Computed values

Formula, Space group, System, Theory, Result
Ti2MoCu, Fm-3m, "neutral Mo-on-Ti antisite, 32-atom cell", N12, density of states within about 0.4 eV of the Fermi level 0.874 states/eV per atom
Sr2Ga2Ge, "C2/m, #12", -, r2SCAN meta-GGA, density of states within about 0.4 eV of the Fermi level 0.345 states/eV per atom
Y2AuZn, "P4/mmm, #123", -, DFT (PBEsol), density of states within about 0.4 eV of the Fermi level 0.732 states/eV per atom
TaWMo14, "P4/mmm, #123", "neutral Mo-site vacancy (V_{Mo}) (site 1 of 5), 32-atom supercell", r²SCAN+SOC, density of states within about 0.4 eV of the Fermi level 0.568 states/eV per atom
La2AgSi3, P-6m2, "neutral La vacancy, 24-atom cell", HSE06 hybrid DFT, density of states within about 0.4 eV of the Fermi level 0.443 states/eV per atom
Ca2MnPd9, "P4/mmm, #123", "neutral Ca-on-Pd antisite defect (Ca_{Pd}) (site 2 of 4), 24-atom supercell", DFT (PBEsol), density of states within about 0.4 eV of the Fermi level 0.656 states/eV per atom; spin polarisation near the Fermi level 0.57 %; net spin moment of the cell 8.565 μB; largest spin moment on one atom 3.816 μB
Ag4GaSn, C2/m, "neutral Ag interstitial, 24-atom cell", r2SCAN meta-GGA, density of states within about 0.4 eV of the Fermi level 0.271 states/eV per atom
A15 Nb3Ge, -, "Sc on the Ge site (Sc_{Ge}), doped with 12.5% scandium", HSE06 hybrid DFT, density of states within about 0.4 eV of the Fermi level 0.765 states/eV per atom
CrB-type YSi, -, -, mBEEF, density of states within about 0.4 eV of the Fermi level 0.493 states/eV per atom
TaNbCo3Cu, "Amm2, #38", -, DFT (PBEsol), density of states within about 0.4 eV of the Fermi level 1.347 states/eV per atom
La2Co3RuGe4, "C222, #21", -, r2SCAN meta-GGA, density of states within about 0.4 eV of the Fermi level 0.574 states/eV per atom; spin polarisation near the Fermi level 7.44 %; largest spin moment on one atom 0.903 μB
CaY2ZrP4, "P2/m, #10", "Sc on the Zr site (Sc_{Zr}), 1 in every 4 substituted", MS-B86bl, density of states within about 0.4 eV of the Fermi level 0.193 states/eV per atom